{"formula": "amorphous InGaZnO4 quenched at 270 K/ps", "case": "Zn atom (bonded to 4 O; 3.94 Å from the defect) at interstitial H (charge +1; as a hydroxyl; nearest metals Ga at 2.3 Å, Ga at 2.7 Å, Zn at 2.7 Å, In at 2.8 Å and Zn at 3.0 Å)", "xc": "LAK on r2SCAN geometries", "remark": "such values missed their lab check; a learned potential made the glass", "electric quadrupole interaction constant C_Q(⁶⁷Zn) [MHz]": -24.8}